Calculated properties

compound, space group, system, functional, calculated band gap [eV]
monoclinic C9H6CrO3, "P21/m, No. 11", P = 2 GPa, TASK, 3.81
tetragonal KBa2PtO6, "P4/mmm, No. 123", -, DFT (PBEsol), 0.00
orthorhombic NiAgCuAl, "Pmmm, No. 47", (001) in-plane biaxial strain of +1%, LAK, 0.00
orthorhombic BaCaHgP2, "Cmc21, No. 36", -, DFT-LDA, 0.50
rhombohedral Rb2SnSe2O8, "R-3m, No. 166", -, WC, 2.76
hexagonal TlGaSeTe, "P-6m2, No. 187", "-4.5% (0001) biaxial strain, out-of-plane dimension fixed", r²SCAN+D3(BJ), 0.00
orthorhombic CsCaI3, "Cmcm, No. 63", keeping the CsPbI3 lattice, HSE06 hybrid DFT, 4.62
monoclinic P2TeSeS, "C2/m, No. 12", -, r²SCAN+D3(BJ), 0.65